formula  case  theory  remark  Hirshfeld spin moment of Ga [μB]  total magnetization [μB]
single Ga atom on suspended single-layer 1T-TiS$_2$ with one V_S in the top face  at the transition state for passing through  r²SCAN+rVV10  the spin state depends on the k-mesh  0.12  3.69
one Ga atom on free-standing graphene with a divacancy  where it lands  r²SCAN+rVV10  the spin state depends on the k-mesh  0.00  0